Simulation summary

Task: estimate the DFT (r2SCAN) result for the vacancy–Sr complex (VO–SrHf) in ordered Hf0.5Zr0.5O2 (Pc, no. 7) (polar orthorhombic phase, Hf and Zr in alternate (001) planes, charge -2, on the O site with 2 Hf at 2.04 to 2.13 Å and 1 Zr at 2.17 Å, atom: Sr with 7 O at 2.34 to 2.96 Å, part of the defect) (remark: the vacancy's electrons may be shared out unevenly).
Answer: ground-state Bader charge of Sr 1.51 e